hybrid DFT (HSE06) predicts that BaSrCa<sub>2</sub>O<sub>2</sub>Se<sub>2</sub> in P3m1, trigonal (using the BaSrCa<sub>2</sub>O<sub>2</sub>S<sub>2</sub> cell parameters) has a lowest Γ-point phonon frequency excluding acoustic modes (imaginary reported as negative) of 50.20 1/cm.

DFT-PBEsol gives RbY<sub>2</sub>TlTe<sub>4</sub> in P-6m2, hexagonal (remark: without LO-TO splitting) a maximum zone-center phonon frequency (no LO-TO splitting) of 190 1/cm.

DFT (r2SCAN) predicts that ordered TaW<sub>0.5</sub>Mo<sub>0.5</sub> in P4/mmm, tetragonal has a V/N of 16.7 Å^3/atom.

DFT (r2SCAN) gives K<sub>2</sub>InScS<sub>4</sub> in P-3m1, trigonal a static dielectric constant κ of 12.5.

r2SCAN+SOC gives osmium disilicide in P4/mmm, tetragonal a density of states within about 0.2 eV of the Fermi energy of 0.191 states/eV per atom.

vdW-DF gives Mg<sub>2</sub>Pd<sub>3</sub>Sb in P-3m1, trigonal a V/N of 18.0 Å^3/atom.

DFT-PBEsol predicts that KLi<sub>2</sub>Sb in Pmmn, orthorhombic has a formation energy per atom of -0.57 eV/atom.

HSE12s predicts that Pd<sub>2</sub>AuAl<sub>3</sub> in P4/mmm, tetragonal (using the Pd<sub>2</sub>NiAl<sub>3</sub> cell parameters) has a density of states within about 0.2 eV of the Fermi energy of 0.201 states/eV per atom.